Compound & Theory & Calculated E_g (direct) [eV] & Calculated E_gap with SO coupling [eV] & Mass density [g cm⁻³] & Decomposition energy (negative if stable) [meV per atom] & measured \\
\hline
wurtzite MgTe & HSE06 hybrid DFT & 3.30 & 3.02 & 3.73 & -506 & band gap 3.49 eV (β, wurtzite, direct), density 3.85 g/cm³ (wurtzite) \\